## amorphous HfO2 surface with an OH density of 6.7 nm⁻², tetrakis(dimethylamido)hafnium adsorbed on a full inhibitor layer of (3-aminopropyl)triethoxysilane (bound by APTES + H* → SiC7H18NO2* + C2H6O; 1.7 per nm²), less one molecule per cell,, 1.19 nm² cell
transition-state theory on rev-vdW-DF2//r2SCAN+rVV10 results
remark: not checked against measurements; one patch of a glass that a learned potential made; the reference layer relaxed to a lower form; with estimated vibrations
activation energy of non-dissociative desorption at 250 °C (Arrhenius): 1.17 eV
log10 of the rate constant for non-dissociative desorption in s⁻¹ at 150 °C: 8.4
log10 of the rate constant for non-dissociative desorption in s⁻¹ at 250 °C: 11.0
log10 of the rate constant for non-dissociative desorption in s⁻¹ at 350 °C: 12.8

## amorphous Si3N4 film surface with NH2 and NH site densities of 4.3 and 4.3 nm⁻², respectively, triisobutylaluminium adsorbed, 2.33 nm² cell
transition-state theory on rev-vdW-DF2//r2SCAN+rVV10 results
remark: not checked against measurements; one patch of a glass that a learned potential made; the slab has a lower form
activation energy of non-dissociative desorption at 250 °C (Arrhenius): 1.68 eV
log10 of the rate constant for non-dissociative desorption in s⁻¹ at 150 °C: 0.0
log10 of the rate constant for non-dissociative desorption in s⁻¹ at 250 °C: 3.8
log10 of the rate constant for non-dissociative desorption in s⁻¹ at 350 °C: 6.4
log10 of the rate constant for non-dissociative desorption in s⁻¹ at 450 °C: 8.2

## bare W(110) surface, dimethylbis(methylcyclopentadienyl)hafnium adsorbed on a full inhibitor layer of bis(dimethylamino)dimethylsilane (bound by SiMe2(NMe2)2 → SiC4H12N* + C2H6N*; 1.3 per nm²), less one molecule per cell,, 1.48 nm² cell
transition-state theory on r2SCAN+rVV10 results
remark: not checked against measurements; the inhibitors move aside, over an unknown barrier; with estimated vibrations
activation energy of non-dissociative desorption at 250 °C (Arrhenius): 2.25 eV
log10 of the prefactor of molecular desorption in s⁻¹ at 250 °C: 20.1
log10 of the rate constant for non-dissociative desorption in s⁻¹ at 150 °C: -6.6
log10 of the rate constant for non-dissociative desorption in s⁻¹ at 250 °C: -1.5
log10 of the rate constant for non-dissociative desorption in s⁻¹ at 350 °C: 2.0

## bare Co(0001) surface, dicobalt hexacarbonyl tert-butylacetylene adsorbed, 1.47 nm² cell
transition-state theory on rev-vdW-DF2//r2SCAN+rVV10 results
remark: this method missed its lab check on desorption
activation energy of non-dissociative desorption at 250 °C (Arrhenius): 4.48 eV
log10 of the rate constant for non-dissociative desorption in s⁻¹ at 150 °C: -32.0
log10 of the rate constant for non-dissociative desorption in s⁻¹ at 250 °C: -21.8
log10 of the rate constant for non-dissociative desorption in s⁻¹ at 350 °C: -14.9
log10 of the rate constant for non-dissociative desorption in s⁻¹ at 450 °C: -9.9

## OH-terminated wz-CoO(0001), 5.7 bridge-bonded OH per nm², a model for cobalt's native oxide, MoO2Cl2 adsorbed on a full inhibitor layer of aniline (bound by aniline + OH* → C6H6N* + H2O; 3.6 per nm²), less one molecule per cell,, 1.40 nm² cell
transition-state theory on rev-vdW-DF2//r2SCAN+rVV10 results
remark: not checked against measurements; this method nearly closes the oxide's gap; with estimated vibrations
activation energy of non-dissociative desorption at 400 °C (Arrhenius): 1.92 eV
log10 of the rate constant for non-dissociative desorption in s⁻¹ at 250 °C: -0.8
log10 of the rate constant for non-dissociative desorption in s⁻¹ at 400 °C: 3.3
log10 of the rate constant for non-dissociative desorption in s⁻¹ at 550 °C: 5.9

## bare Mo(110), H2 adsorbed on a full inhibitor layer of trimethylamine (bound by NMe3 → C3H8N* + ½ H2; 3.3 per nm²), 1.54 nm² cell
transition-state theory on optB88-vdW//r2SCAN+rVV10 results
remark: r2SCAN+rVV10 missed its lab check on layers' densities and losses
activation energy of non-dissociative desorption at 250 °C (Arrhenius): 0.04 eV
log10 of the rate constant for non-dissociative desorption in s⁻¹ at 150 °C: 12.4
log10 of the rate constant for non-dissociative desorption in s⁻¹ at 250 °C: 12.5
log10 of the rate constant for non-dissociative desorption in s⁻¹ at 350 °C: 12.6
log10 of the rate constant for non-dissociative desorption in s⁻¹ at 450 °C: 12.6

## bare Ru(0001) surface, tricarbonyl(trimethylenemethane)ruthenium adsorbed on a full inhibitor layer of (tert-butyl)(dimethylamino)dimethylsilane (bound by SiMe2(tBu)(NMe2) → SiC8H20N* + ½ H2; 1.9 per nm²), less one molecule per cell,, 1.57 nm² cell
transition-state theory on r2SCAN+rVV10 results
remark: not checked against measurements; with estimated vibrations
activation energy of non-dissociative desorption at 250 °C (Arrhenius): 3.35 eV
log10 of the prefactor of molecular desorption in s⁻¹ at 250 °C: 18.2
log10 of the rate constant for non-dissociative desorption in s⁻¹ at 150 °C: -21.8
log10 of the rate constant for non-dissociative desorption in s⁻¹ at 250 °C: -14.1
log10 of the rate constant for non-dissociative desorption in s⁻¹ at 350 °C: -8.9

## amorphous SiO2 surface with an OH density of 4.1 nm⁻², bis(cyclopentadienyl)nickel adsorbed on a full inhibitor layer of (dimethylamino)trimethylsilane (bound by SiMe3(NMe2) + H* → SiC3H9* + C2H7N; 2.8 per nm²), less one molecule per cell,, 1.45 nm² cell
transition-state theory on HSE06-D3(BJ)//r2SCAN+rVV10 results
remark: not checked against measurements; one patch of a glass that a learned potential made; the slab has a lower form; with estimated vibrations
activation energy of non-dissociative desorption at 250 °C (Arrhenius): 0.65 eV
log10 of the rate constant for non-dissociative desorption in s⁻¹ at 150 °C: 8.5
log10 of the rate constant for non-dissociative desorption in s⁻¹ at 250 °C: 10.0
log10 of the rate constant for non-dissociative desorption in s⁻¹ at 350 °C: 11.0

## bare Pt(111), MoO2Cl2 adsorbed on a full inhibitor layer of butylphosphonic acid (bound by BuPO3H2 → PC4H10O3* + ½ H2; 4.8 per nm²), less one molecule per cell,, 1.67 nm² cell
transition-state theory on r2SCAN+rVV10 results
remark: not checked against measurements; the reference layer relaxed to a lower form; with estimated vibrations
activation energy of non-dissociative desorption at 400 °C (Arrhenius): 1.72 eV
log10 of the prefactor of molecular desorption in s⁻¹ at 400 °C: 17.4
log10 of the rate constant for non-dissociative desorption in s⁻¹ at 250 °C: 0.8
log10 of the rate constant for non-dissociative desorption in s⁻¹ at 400 °C: 4.5
log10 of the rate constant for non-dissociative desorption in s⁻¹ at 550 °C: 6.9

## bare cubic TaN(100), distorted, tetrakis(dimethylamido)hafnium adsorbed on a full inhibitor layer of bis(dimethylamino)dimethylsilane (bound by SiMe2(NMe2)2 → SiC4H12N* + C2H6N*; 1.3 per nm²), 1.54 nm² cell
transition-state theory on optB88-vdW//r2SCAN+rVV10 results
remark: not checked against measurements; its electronic state is in doubt; the ideal slab's distortion is peculiar to this cell; with estimated vibrations
activation energy of non-dissociative desorption at 250 °C (Arrhenius): 0.93 eV
log10 of the rate constant for non-dissociative desorption in s⁻¹ at 150 °C: 8.0
log10 of the rate constant for non-dissociative desorption in s⁻¹ at 250 °C: 10.2
log10 of the rate constant for non-dissociative desorption in s⁻¹ at 350 °C: 11.6

## amorphous InGaZnO4 surface with an OH density of 6.9 nm⁻², methoxo(methyl)bis(methylcyclopentadienyl)hafnium adsorbed, 1.16 nm² cell
transition-state theory on optB88-vdW//r2SCAN+rVV10 results
remark: not checked against measurements; one patch of a glass that a learned potential made; the slab has a lower form
activation energy of non-dissociative desorption at 250 °C (Arrhenius): 1.60 eV
log10 of the rate constant for non-dissociative desorption in s⁻¹ at 150 °C: 3.1
log10 of the rate constant for non-dissociative desorption in s⁻¹ at 250 °C: 6.8
log10 of the rate constant for non-dissociative desorption in s⁻¹ at 350 °C: 9.2
log10 of the rate constant for non-dissociative desorption in s⁻¹ at 450 °C: 11.0

## bare Cu(111) surface, MoO2Cl2 adsorbed on a full inhibitor layer of acetic acid (bound by AcOH → C2H3O2* + ½ H2; 6.7 per nm²), less one molecule per cell,, 1.48 nm² cell
transition-state theory on optB88-vdW//r2SCAN+rVV10 results
remark: not checked against measurements; a small barrier may precede the bound state; the inhibitors move aside, over an unknown barrier; with estimated vibrations
activation energy of non-dissociative desorption at 400 °C (Arrhenius): 1.11 eV
log10 of the rate constant for non-dissociative desorption in s⁻¹ at 250 °C: 6.7
log10 of the rate constant for non-dissociative desorption in s⁻¹ at 400 °C: 9.1
log10 of the rate constant for non-dissociative desorption in s⁻¹ at 550 °C: 10.6

## amorphous MoO3 surface bearing 4.1 OH groups per square nanometer, a model of the native oxide on Mo metal, H2O adsorbed on a full inhibitor layer of butylphosphonic acid (bound by BuPO3H2 + OH* → PC4H10O3* + H2O; 3.4 per nm²), 1.46 nm² cell
transition-state theory on rev-vdW-DF2//r2SCAN+rVV10 results
remark: r2SCAN+rVV10 missed its lab check on layers' densities and losses; one patch of a glass that a learned potential made
activation energy of non-dissociative desorption at 250 °C (Arrhenius): 0.31 eV
log10 of the rate constant for non-dissociative desorption in s⁻¹ at 150 °C: 11.7
log10 of the rate constant for non-dissociative desorption in s⁻¹ at 250 °C: 12.4
log10 of the rate constant for non-dissociative desorption in s⁻¹ at 350 °C: 12.9

## bare TiN(100), Mo(CO)6 adsorbed on a full inhibitor layer of trimethoxy(phenyl)silane (bound by SiPh(OMe)3 → SiC8H11O2* + CH3O*; 1.1 per nm²), less one molecule per cell,, 1.78 nm² cell
transition-state theory on r2SCAN+rVV10 results
remark: not checked against measurements; its electronic state is in doubt; with estimated vibrations
activation energy of non-dissociative desorption at 250 °C (Arrhenius): 1.98 eV
log10 of the prefactor of molecular desorption in s⁻¹ at 250 °C: 18.9
log10 of the rate constant for non-dissociative desorption in s⁻¹ at 150 °C: -4.8
log10 of the rate constant for non-dissociative desorption in s⁻¹ at 250 °C: -0.2
log10 of the rate constant for non-dissociative desorption in s⁻¹ at 350 °C: 2.8

## disordered RuO2 adlayer on Ru(0001) with surface OH coverage of 3.8 per nm² (model of native RuOx on Ru), MoCl5 adsorbed on a full inhibitor layer of butanethiol (bound by BuSH + OH* → C4H9S* + H2O; 3.8 per nm²), 1.57 nm² cell
transition-state theory on rev-vdW-DF2//r2SCAN+rVV10 results
remark: not checked against measurements; its electronic state is in doubt; one patch of a glass that a learned potential made; the adsorbed precursor is ionized, so this holds only at about one per cell; with estimated vibrations
activation energy of non-dissociative desorption at 400 °C (Arrhenius): 0.94 eV
log10 of the rate constant for non-dissociative desorption in s⁻¹ at 250 °C: 7.7
log10 of the rate constant for non-dissociative desorption in s⁻¹ at 400 °C: 9.8
log10 of the rate constant for non-dissociative desorption in s⁻¹ at 550 °C: 11.1

## amorphous Al2O3 with 7.2 OH per nm², WCl5 adsorbed on a full inhibitor layer of acetylacetone (enol) (bound by Hacac + OH* → C5H7O2* + H2O; 3.6 per nm²), less one molecule per cell,, 1.11 nm² cell
transition-state theory on optB88-vdW//r2SCAN+rVV10 results
remark: not checked against measurements; one patch of a glass that a learned potential made; the slab has a lower form; with estimated vibrations
activation energy of non-dissociative desorption at 400 °C (Arrhenius): 1.26 eV
log10 of the rate constant for non-dissociative desorption in s⁻¹ at 250 °C: 5.6
log10 of the rate constant for non-dissociative desorption in s⁻¹ at 400 °C: 8.4
log10 of the rate constant for non-dissociative desorption in s⁻¹ at 550 °C: 10.1

## bare W-terminated (0001) WC, MoO2Cl2 adsorbed, 0.88 nm² cell
transition-state theory on rev-vdW-DF2//r2SCAN+rVV10 results
remark: not checked against measurements; a bond of the adsorbed molecule is much longer than in the gas; a lower, reacted state exists; a structure isn't fully relaxed
activation energy of non-dissociative desorption at 250 °C (Arrhenius): 3.97 eV
log10 of the rate constant for non-dissociative desorption in s⁻¹ at 150 °C: -29.1
log10 of the rate constant for non-dissociative desorption in s⁻¹ at 250 °C: -20.1
log10 of the rate constant for non-dissociative desorption in s⁻¹ at 350 °C: -13.9
log10 of the rate constant for non-dissociative desorption in s⁻¹ at 450 °C: -9.5

## bare tetragonal W2N(001), β-Mo2N-type, MoO2Cl2 adsorbed on a full inhibitor layer of (dimethylamino)trimethylsilane (bound by SiMe3(NMe2) → SiC5H14N* + ½ H2; 2.0 per nm²), 1.46 nm² cell
transition-state theory on rev-vdW-DF2//r2SCAN+rVV10 results
remark: not checked against measurements; its electronic state is in doubt; the slab has a lower form; with estimated vibrations
activation energy of non-dissociative desorption at 400 °C (Arrhenius): 5.32 eV
log10 of the rate constant for non-dissociative desorption in s⁻¹ at 250 °C: -31.9
log10 of the rate constant for non-dissociative desorption in s⁻¹ at 400 °C: -20.4
log10 of the rate constant for non-dissociative desorption in s⁻¹ at 550 °C: -13.2

## bare C54-TiSi2(001), MoO2Cl2 adsorbed on a full inhibitor layer of bis(dimethylamino)dimethylsilane (bound by SiMe2(NMe2)2 → SiC4H12N* + C2H6N*; 1.3 per nm²), less one molecule per cell,, 1.57 nm² cell
transition-state theory on r2SCAN+rVV10 results
remark: not checked against measurements; the slab has a lower form; with estimated vibrations
activation energy of non-dissociative desorption at 400 °C (Arrhenius): 5.06 eV
log10 of the prefactor of molecular desorption in s⁻¹ at 400 °C: 17.9
log10 of the rate constant for non-dissociative desorption in s⁻¹ at 250 °C: -30.9
log10 of the rate constant for non-dissociative desorption in s⁻¹ at 400 °C: -20.0
log10 of the rate constant for non-dissociative desorption in s⁻¹ at 550 °C: -13.1